| compound | space group | functional | result |
|---|---|---|---|
| La$_{2}$Rh$_{3}$Si$_{5}$ | Ibam, No. 72 | r2SCAN meta-GGA | intraband plasma frequency Ω$_{p}$ 2.6 eV; RMS Fermi speed 0.31 ×10⁶ m/s; ω$_{log}$ 16 meV; coupling-weighted RMS phonon energy 22 meV; electron-phonon coupling constant λ times mean square phonon energy 310 meV²; median phonon energy weighted by α²F(ω)/ω 15 meV |
| La5Sb3Br | P63/mcm | r2SCAN meta-GGA | ω$_{p}$ (E ∥ a) 1.7 eV; ω$_{p}$ (E ∥ c) 3.2 eV |
| cubic Laves phase lanthanum dialuminide | - | r2SCAN meta-GGA | intraband plasma frequency Ω$_{p}$ 3.8 eV; RMS Fermi speed 0.45 ×10⁶ m/s; N_↑(E$_{F}$) + N_↓(E$_{F}$) 0.60 per eV per atom; λ$_{ep}$ 0.63; transport EPC parameter 0.61; phonon energy at which the cumulative transport electron-phonon coupling reaches half its total 12 meV |
| dihafnium sulfide | P-3m1, No. 164 | PBEsol + spin-orbit coupling | intraband plasma frequency Ω$_{p}$ 3.2 eV; RMS Fermi speed 0.56 ×10⁶ m/s; N_↑(E$_{F}$) + N_↓(E$_{F}$) 0.24 per eV per atom; λ$_{ep}$ 0.19; transport EPC parameter 0.22; phonon energy at which the cumulative transport electron-phonon coupling reaches half its total 15 meV |
| YMgRh | Pnma, No. 62 | r2SCAN meta-GGA | ω$_{p}$ (E ∥ a) 3.8 eV; Drude plasma frequency along b 4.2 eV; ω$_{p}$ (E ∥ c) 3.5 eV |
| TaRu$_{7}$ | P-6m2, No. 187 | r2SCAN meta-GGA | intraband plasma frequency Ω$_{p}$ 5.9 eV; RMS Fermi speed 0.42 ×10⁶ m/s; ω$_{log}$ 20 meV; coupling-weighted RMS phonon energy 21 meV; electron-phonon coupling constant λ times mean square phonon energy 330 meV²; median phonon energy weighted by α²F(ω)/ω 21 meV |
| YNiC | P4$_{2}$/mmc, No. 131 | r2SCAN meta-GGA | intraband plasma frequency Ω$_{p}$ 3.7 eV; RMS Fermi speed 0.46 ×10⁶ m/s; ω$_{log}$ 25 meV; coupling-weighted RMS phonon energy 38 meV; electron-phonon coupling constant λ times mean square phonon energy 170 meV²; median phonon energy weighted by α²F(ω)/ω 22 meV |
| WAl$_{12}$ | Im-3, No. 204 | PBEsol + spin-orbit coupling | intraband plasma frequency Ω$_{p}$ 3.5 eV; RMS Fermi speed 0.52 ×10⁶ m/s; N_↑(E$_{F}$) + N_↓(E$_{F}$) 0.30 per eV per atom; λ$_{ep}$ 0.31; transport EPC parameter 0.30; phonon energy at which the cumulative transport electron-phonon coupling reaches half its total 28 meV |
| inverse Heusler Fe$_{2}$CoGe | - | GGA-PBEsol | majority-spin plasma energy 4.4 eV; majority-spin density of states at the Fermi level 0.30 per eV per atom; EPC constant λ (majority spin) 0.26; spin-resolved λ$_{tr}$ for the majority channel 0.27; Drude plasma energy ħω_p in the minority-spin channel 1.1 eV; minority-spin electronic density of states N_↓(E$_{F}$) 0.10 per eV per atom |
| BaPdSb$_{2}$ | Cmcm, No. 63 | PBEsol + spin-orbit coupling | ω$_{p}$ (E ∥ a) 3.6 eV; Drude plasma frequency along b 2.0 eV; ω$_{p}$ (E ∥ c) 4.1 eV |
| CaBe2Ge2-type SmNi₂As₂ | - | r2SCAN meta-GGA | ω$_{p}$ (E ∥ a) 4.3 eV; ω$_{p}$ (E ∥ c) 3.2 eV |
| YPdSn | P-62m | r2SCAN meta-GGA | intraband plasma frequency Ω$_{p}$ 3.0 eV; RMS Fermi speed 0.47 ×10⁶ m/s; N_↑(E$_{F}$) + N_↓(E$_{F}$) 0.34 per eV per atom; λ$_{ep}$ 0.21; transport EPC parameter 0.24; phonon energy at which the cumulative transport electron-phonon coupling reaches half its total 12 meV |
| LaRuSi$_{3}$ | I4mm, No. 107 | r2SCAN meta-GGA | intraband plasma frequency Ω$_{p}$ 4.3 eV; RMS Fermi speed 0.57 ×10⁶ m/s; ω$_{log}$ 21 meV; coupling-weighted RMS phonon energy 25 meV; electron-phonon coupling constant λ times mean square phonon energy 300 meV²; median phonon energy weighted by α²F(ω)/ω 20 meV |
| Ir$_{3}$Cu | R-3m, No. 166 | r2SCAN meta-GGA | intraband plasma frequency Ω$_{p}$ 7.7 eV; RMS Fermi speed 0.68 ×10⁶ m/s; N_↑(E$_{F}$) + N_↓(E$_{F}$) 0.67 per eV per atom; λ$_{ep}$ 0.31; transport EPC parameter 0.35; phonon energy at which the cumulative transport electron-phonon coupling reaches half its total 18 meV |
| Re$_{3}$N | P-6m2, No. 187 | r2SCAN meta-GGA | intraband plasma frequency Ω$_{p}$ 6.3 eV; RMS Fermi speed 0.66 ×10⁶ m/s; ω$_{log}$ 24 meV; coupling-weighted RMS phonon energy 33 meV; electron-phonon coupling constant λ times mean square phonon energy 530 meV²; median phonon energy weighted by α²F(ω)/ω 22 meV |
| Pt$_{2}$In$_{3}$ | P-3m1, No. 164 | PBEsol + spin-orbit coupling | intraband plasma frequency Ω$_{p}$ 5.0 eV; RMS Fermi speed 0.97 ×10⁶ m/s; ω$_{log}$ 9.8 meV; coupling-weighted RMS phonon energy 12 meV; electron-phonon coupling constant λ times mean square phonon energy 30 meV²; median phonon energy weighted by α²F(ω)/ω 9.4 meV |
| Cr3Si-type Zr$_{3}$Hg | - | r2SCAN meta-GGA | intraband plasma frequency Ω$_{p}$ 3.6 eV; RMS Fermi speed 0.38 ×10⁶ m/s; ω$_{log}$ 15 meV; coupling-weighted RMS phonon energy 16 meV; electron-phonon coupling constant λ times mean square phonon energy 87 meV²; median phonon energy weighted by α²F(ω)/ω 16 meV |
| VW$_{2}$Mo | F-43m, No. 216 | r2SCAN meta-GGA | intraband plasma frequency Ω$_{p}$ 7.1 eV; RMS Fermi speed 0.84 ×10⁶ m/s; ω$_{log}$ 23 meV; coupling-weighted RMS phonon energy 26 meV; electron-phonon coupling constant λ times mean square phonon energy 130 meV²; median phonon energy weighted by α²F(ω)/ω 23 meV |
| Sc$_{4}$AsTe$_{3}$ | Cmmm, No. 65 | r2SCAN meta-GGA | ω$_{p}$ (E ∥ a) 2.5 eV; Drude plasma frequency along b 3.0 eV; ω$_{p}$ (E ∥ c) 3.3 eV |
| LaIrGe | I41md | PBEsol + spin-orbit coupling | ω$_{p}$ (E ∥ a) 2.2 eV; ω$_{p}$ (E ∥ c) 2.5 eV |
| Pd$_{5}$Cu$_{4}$ | I4/mmm, No. 139 | r2SCAN meta-GGA | intraband plasma frequency Ω$_{p}$ 5.7 eV; RMS Fermi speed 0.52 ×10⁶ m/s; ω$_{log}$ 13 meV; coupling-weighted RMS phonon energy 16 meV; electron-phonon coupling constant λ times mean square phonon energy 37 meV²; median phonon energy weighted by α²F(ω)/ω 14 meV |
| ThAu$_{2}$ | P6/mmm, No. 191 | PBEsol + spin-orbit coupling | ω$_{p}$ (E ∥ a) 4.2 eV; ω$_{p}$ (E ∥ c) 5.0 eV |
| ScNiC2 | P4/nmm | r2SCAN meta-GGA | intraband plasma frequency Ω$_{p}$ 3.9 eV; RMS Fermi speed 0.35 ×10⁶ m/s; N_↑(E$_{F}$) + N_↓(E$_{F}$) 0.47 per eV per atom; λ$_{ep}$ 0.49; transport EPC parameter 0.56; phonon energy at which the cumulative transport electron-phonon coupling reaches half its total 34 meV |
| rock-salt indium(III) arsenide | Fm-3m, No. 225 | r2SCAN meta-GGA | intraband plasma frequency Ω$_{p}$ 6.8 eV; RMS Fermi speed 0.85 ×10⁶ m/s; ω$_{log}$ 9.8 meV; coupling-weighted RMS phonon energy 11 meV; electron-phonon coupling constant λ times mean square phonon energy 150 meV²; median phonon energy weighted by α²F(ω)/ω 9.8 meV |
| Zr$_{6}$RuSb$_{2}$ | P-62m, No. 189 | PBEsol + spin-orbit coupling | ω$_{p}$ (E ∥ a) 2.3 eV; ω$_{p}$ (E ∥ c) 4.1 eV |
| LiPdIn$_{2}$ | Fm-3m, No. 225 | r2SCAN meta-GGA | intraband plasma frequency Ω$_{p}$ 7.0 eV; RMS Fermi speed 1.14 ×10⁶ m/s; N_↑(E$_{F}$) + N_↓(E$_{F}$) 0.26 per eV per atom; λ$_{ep}$ 0.40; transport EPC parameter 0.41; phonon energy at which the cumulative transport electron-phonon coupling reaches half its total 9.0 meV |
| Sr$_{4}$RhZn$_{3}$ | Pmm2, No. 25 | r2SCAN meta-GGA | intraband plasma frequency Ω$_{p}$ 3.2 eV; RMS Fermi speed 0.45 ×10⁶ m/s; N_↑(E$_{F}$) + N_↓(E$_{F}$) 0.55 per eV per atom; λ$_{ep}$ 0.35; transport EPC parameter 0.36; phonon energy at which the cumulative transport electron-phonon coupling reaches half its total 9.5 meV |
| DyCoC$_{2}$ | Amm2, No. 38 | r2SCAN meta-GGA | intraband plasma frequency Ω$_{p}$ 2.2 eV; RMS Fermi speed 0.26 ×10⁶ m/s; N_↑(E$_{F}$) + N_↓(E$_{F}$) 0.32 per eV per atom; λ$_{ep}$ 0.25; transport EPC parameter 0.26; phonon energy at which the cumulative transport electron-phonon coupling reaches half its total 30 meV |
| ErNiGa4 | Cmcm | r2SCAN meta-GGA | ω$_{p}$ (E ∥ a) 5.7 eV; Drude plasma frequency along b 3.7 eV; ω$_{p}$ (E ∥ c) 5.1 eV |
| LaNi$_{2}$In$_{2}$ | C2/m, No. 12 | r2SCAN meta-GGA | intraband plasma frequency Ω$_{p}$ 4.0 eV; RMS Fermi speed 0.48 ×10⁶ m/s; N_↑(E$_{F}$) + N_↓(E$_{F}$) 0.55 per eV per atom; λ$_{ep}$ 0.35; transport EPC parameter 0.36; phonon energy at which the cumulative transport electron-phonon coupling reaches half its total 12 meV |
| ZrAl3-type Pd3In | I4/mmm | r2SCAN meta-GGA | intraband plasma frequency Ω$_{p}$ 3.2 eV; RMS Fermi speed 0.64 ×10⁶ m/s; N_↑(E$_{F}$) + N_↓(E$_{F}$) 0.16 per eV per atom; λ$_{ep}$ 0.08; transport EPC parameter 0.08; phonon energy at which the cumulative transport electron-phonon coupling reaches half its total 13 meV |
| Sr2NiCuSb2 | P-6m2 | PBEsol + spin-orbit coupling | ω$_{p}$ (E ∥ a) 3.8 eV; ω$_{p}$ (E ∥ c) 0.68 eV |